Computed values

Q: What does r2SCAN give for SrCaTi2N4 (strontium calcium titanium nitride) (P4mm)?
A: The strongest Raman line is 836 cm-1, the strongest Raman line percent of area is 24, the strongest Raman line efficiency is 1200 ×10⁻⁹ per cm per sr, the total Raman efficiency is 5200 ×10⁻⁹ per cm per sr and the mean electronic permittivity is 7.36.

Q: What does r2SCAN give for SrGaGeH (P3m1)?
A: The strongest Raman line is 250 cm-1, the strongest Raman line percent of area is 73, the strongest Raman line efficiency is 10000 ×10⁻⁹ per cm per sr, the total Raman efficiency is 14000 ×10⁻⁹ per cm per sr and the mean electronic permittivity is 13.41.

Task: estimate the r2SCAN result for Ba1 Ge1 O6 Te1 (P312).
Answer: strongest Raman line 712 cm-1, strongest Raman line percent of area 81, strongest Raman line efficiency 270 ×10⁻⁹ per cm per sr, total Raman efficiency 330 ×10⁻⁹ per cm per sr and mean electronic permittivity 3.24

Q: What does r2SCAN give for AgCuIn2Sn2S8 (Imm2)?
A: The strongest Raman line is 330 cm-1, the strongest Raman line percent of area is 18, the strongest Raman line efficiency is 6100 ×10⁻⁹ per cm per sr, the total Raman efficiency is 34000 ×10⁻⁹ per cm per sr and the mean electronic permittivity is 8.22.

Task: estimate the r2SCAN result for Na1 O7 P2 Y1 (P21).
Answer: strongest Raman line 765 cm-1, strongest Raman line percent of area 14, strongest Raman line efficiency 22 ×10⁻⁹ per cm per sr, total Raman efficiency 150 ×10⁻⁹ per cm per sr and mean electronic permittivity 2.51

Task: estimate the r²SCAN+rVV10 and r²SCAN result for Ag2ScAlTe4 (silver scandium aluminum telluride) (I-4).
Answer: strongest Raman line 125 cm-1, strongest Raman line percent of area 43, strongest Raman line efficiency 2600 ×10⁻⁹ per cm per sr, total Raman efficiency 6000 ×10⁻⁹ per cm per sr and mean electronic permittivity 7.71

Task: estimate the r²SCAN+rVV10 and r²SCAN result for Ag2 Ba1 Ge1 S3 Te1 (P1).
Answer: strongest Raman line 357 cm-1, strongest Raman line percent of area 29, strongest Raman line efficiency 2400 ×10⁻⁹ per cm per sr, total Raman efficiency 8500 ×10⁻⁹ per cm per sr and mean electronic permittivity 6.81

Task: estimate the r2SCAN result for Ca2 Ge3 O8 (C2/m).
Answer: strongest Raman line 709 cm-1, strongest Raman line percent of area 52, strongest Raman line efficiency 91 ×10⁻⁹ per cm per sr, total Raman efficiency 170 ×10⁻⁹ per cm per sr and mean electronic permittivity 3.40

Task: estimate the r2SCAN result for langasite-type La3Ga5GeO14.
Answer: strongest Raman line 234 cm-1, strongest Raman line percent of area 10, strongest Raman line efficiency 31 ×10⁻⁹ per cm per sr, total Raman efficiency 300 ×10⁻⁹ per cm per sr and mean electronic permittivity 3.81

Task: estimate the r2SCAN result for Ba2BiVO6 (barium bismuth vanadium oxide) (Cmc21).
Answer: strongest Raman line 840 cm-1, strongest Raman line percent of area 15, strongest Raman line efficiency 110 ×10⁻⁹ per cm per sr, total Raman efficiency 720 ×10⁻⁹ per cm per sr and mean electronic permittivity 3.61

Task: estimate the r²SCAN+rVV10 and r²SCAN result for Au2 Ba1 Ge1 S4 (I222).
Answer: strongest Raman line 54 cm-1, strongest Raman line percent of area 29, strongest Raman line efficiency 2700 ×10⁻⁹ per cm per sr, total Raman efficiency 9300 ×10⁻⁹ per cm per sr and mean electronic permittivity 6.25

Q: What does r2SCAN give for Mg3Ta2O8 (magnesium tantalum oxide) (C2/c)?
A: The strongest Raman line is 838 cm-1, the strongest Raman line percent of area is 21, the strongest Raman line efficiency is 69 ×10⁻⁹ per cm per sr, the total Raman efficiency is 330 ×10⁻⁹ per cm per sr and the mean electronic permittivity is 3.46.

Q: What does r²SCAN+rVV10 and r²SCAN give for MgCdSe2 (P3m1)?
A: The strongest Raman line is 179 cm-1, the strongest Raman line percent of area is 41, the strongest Raman line efficiency is 44 ×10⁻⁹ per cm per sr, the total Raman efficiency is 110 ×10⁻⁹ per cm per sr and the mean electronic permittivity is 5.16.

Q: What does r2SCAN give for Se4 Te1 Zn5 (R3m)?
A: The strongest Raman line is 239 cm-1, the strongest Raman line percent of area is 36, the strongest Raman line efficiency is 75 ×10⁻⁹ per cm per sr, the total Raman efficiency is 210 ×10⁻⁹ per cm per sr and the mean electronic permittivity is 6.77.

Q: What does r2SCAN give for ZnBeSe2 (zinc beryllium selenide) (P-4m2)?
A: The strongest Raman line is 104 cm-1, the strongest Raman line percent of area is 54, the strongest Raman line efficiency is 310 ×10⁻⁹ per cm per sr, the total Raman efficiency is 580 ×10⁻⁹ per cm per sr and the mean electronic permittivity is 5.97.

Q: What does r2SCAN give for InAsO3 (R3m)?
A: The strongest Raman line is 515 cm-1, the strongest Raman line percent of area is 27, the strongest Raman line efficiency is 55 ×10⁻⁹ per cm per sr, the total Raman efficiency is 200 ×10⁻⁹ per cm per sr and the mean electronic permittivity is 3.54.

Q: What does r2SCAN give for double perovskite Ca3TeO6?
A: The strongest Raman line is 721 cm-1, the strongest Raman line percent of area is 55, the strongest Raman line efficiency is 180 ×10⁻⁹ per cm per sr, the total Raman efficiency is 330 ×10⁻⁹ per cm per sr and the mean electronic permittivity is 3.43.

Task: estimate the r2SCAN result for orthorhombic LiInS2.
Answer: strongest Raman line 264 cm-1, strongest Raman line percent of area 38, strongest Raman line efficiency 540 ×10⁻⁹ per cm per sr, total Raman efficiency 1400 ×10⁻⁹ per cm per sr and mean electronic permittivity 4.58

Task: estimate the r²SCAN+rVV10 and r²SCAN result for SnSe2 (tin selenide) (I-42d).
Answer: strongest Raman line 172 cm-1, strongest Raman line percent of area 77, strongest Raman line efficiency 12000 ×10⁻⁹ per cm per sr, total Raman efficiency 16000 ×10⁻⁹ per cm per sr and mean electronic permittivity 6.97
As measured, SnSe2 (P-3m1) has an electronic permittivity of 10.7 (in the basal plane, infrared reflectivity).

Q: What does r2SCAN give for HfZrO4 (hafnium zirconium oxide) (I41md)?
A: The strongest Raman line is 614 cm-1, the strongest Raman line percent of area is 44, the strongest Raman line efficiency is 200 ×10⁻⁹ per cm per sr, the total Raman efficiency is 470 ×10⁻⁹ per cm per sr and the mean electronic permittivity is 4.52.

Q: What does r2SCAN give for Hf1 O9 Si3 Sr1 (P-6c2)?
A: The strongest Raman line is 580 cm-1, the strongest Raman line percent of area is 13, the strongest Raman line efficiency is 13 ×10⁻⁹ per cm per sr, the total Raman efficiency is 100 ×10⁻⁹ per cm per sr and the mean electronic permittivity is 2.78.

Task: estimate the r²SCAN+rVV10 and r²SCAN result for NaGaCl4 (sodium gallium chloride) (P212121).
Answer: strongest Raman line 337 cm-1, strongest Raman line percent of area 40, strongest Raman line efficiency 150 ×10⁻⁹ per cm per sr, total Raman efficiency 360 ×10⁻⁹ per cm per sr and mean electronic permittivity 2.69

Task: estimate the r2SCAN result for GaAl4P5 (Imm2).
Answer: strongest Raman line 436 cm-1, strongest Raman line percent of area 12, strongest Raman line efficiency 54 ×10⁻⁹ per cm per sr, total Raman efficiency 440 ×10⁻⁹ per cm per sr and mean electronic permittivity 7.70

Q: What does r2SCAN give for Ba1 O2 Se2 Sr1 Zn2 (P3m1)?
A: The strongest Raman line is 69 cm-1, the strongest Raman line percent of area is 24, the strongest Raman line efficiency is 100 ×10⁻⁹ per cm per sr, the total Raman efficiency is 420 ×10⁻⁹ per cm per sr and the mean electronic permittivity is 4.88.